Calculations on a Fe-for-Ti substitution in O₈Pb₂Ti₃ [C2/m, no. 12] with r2SCAN+rVV10, against HSE06's band edges yield a donor CTL below the CB minimum of 2.15 eV, an acceptor ionization energy of 0.82 eV and a deepest defect level measured from the nearest band edge of 0.82 eV.

With r2SCAN, against HSE06's band edges, we obtain for V on Nb's site in Ca2Nb2O7 [P21] a donor CTL below the CB minimum of 3.41 eV, an acceptor ionization energy of 3.58 eV, a deepest defect level measured from the nearest band edge of 1.20 eV, a peak emission energy Eem of the defect of 1.75 eV and a classical carrier capture barrier ΔEb of 0.45 eV.